First-principles data

With HSEsol, we obtain for Pb3WO6 (C2/m) a bulk elastic modulus of 85 GPa.

With DFT (PBEsol), we obtain for tetragonal Sc2Ag3 (I4/mmm, no. 139) a bulk elastic modulus of 98 GPa.

Calculations on CsNO2 (Imm2) with AM05 (remark: doubtful: the cell is unstable against strain in DFT) yield a bulk elastic modulus of 18 GPa.

Calculations on tetragonal LaAu4 (I4/mmm, no. 139) with PET-OMAD-S (machine-learned potential) yield a bulk elastic modulus of 106 GPa.